Computed values

crystal, space group, theory, E_form [eV/atom]
MnCuZnAl, P4mm, PBE, -0.14